r2SCAN+rVV10 and r2SCAN predicts that In4AsP3 (space group Amm2) has a frequency of the strongest Raman-active phonon of 297 cm-1, an area % of the strongest Raman peak of 14, a Raman scattering efficiency of the most intense mode of 360 ×10⁻⁹ per cm per sr, a Raman efficiency summed over all modes of 2700 ×10⁻⁹ per cm per sr and an average electronic permittivity εel of 10.26.

r2SCAN+rVV10 and r2SCAN predicts that CuGaSnSe4 (space group I-4) has a frequency of the strongest Raman-active phonon of 180 cm-1, an area % of the strongest Raman peak of 37, a Raman scattering efficiency of the most intense mode of 20000 ×10⁻⁹ per cm per sr, a Raman efficiency summed over all modes of 55000 ×10⁻⁹ per cm per sr and an average electronic permittivity εel of 9.17.

DFT (r2SCAN) predicts that CaZn5 (space group P6/mmm) has a frequency of the strongest Raman-active phonon of 129 cm-1.

DFT (r2SCAN) gives orthorhombic SrSnO3 (space group Pnma) a frequency of the strongest Raman-active phonon of 234 cm-1, an area % of the strongest Raman peak of 32, a Raman scattering efficiency of the most intense mode of 43 ×10⁻⁹ per cm per sr, a Raman efficiency summed over all modes of 140 ×10⁻⁹ per cm per sr and an average electronic permittivity εel of 3.98.

DFT (r2SCAN) predicts that MgHfO3 (space group R3c) has a frequency of the strongest Raman-active phonon of 287 cm-1, an area % of the strongest Raman peak of 15, a Raman scattering efficiency of the most intense mode of 28 ×10⁻⁹ per cm per sr, a Raman efficiency summed over all modes of 190 ×10⁻⁹ per cm per sr and an average electronic permittivity εel of 3.84.

DFT (r2SCAN) gives alpha-Zr(SO4)2 a frequency of the strongest Raman-active phonon of 994 cm-1, an area % of the strongest Raman peak of 13, a Raman scattering efficiency of the most intense mode of 110 ×10⁻⁹ per cm per sr, a Raman efficiency summed over all modes of 830 ×10⁻⁹ per cm per sr and an average electronic permittivity εel of 3.28.

DFT (r2SCAN) predicts that Ba3Te2O9 (space group P63/mmc) has a frequency of the strongest Raman-active phonon of 757 cm-1, an area % of the strongest Raman peak of 37, a Raman scattering efficiency of the most intense mode of 270 ×10⁻⁹ per cm per sr, a Raman efficiency summed over all modes of 710 ×10⁻⁹ per cm per sr and an average electronic permittivity εel of 3.58.

DFT (r2SCAN) predicts that chalcopyrite AgInS2 (space group I-42d) has a frequency of the strongest Raman-active phonon of 272 cm-1, an area % of the strongest Raman peak of 67, a Raman scattering efficiency of the most intense mode of 9400 ×10⁻⁹ per cm per sr, a Raman efficiency summed over all modes of 14000 ×10⁻⁹ per cm per sr and an average electronic permittivity εel of 6.63.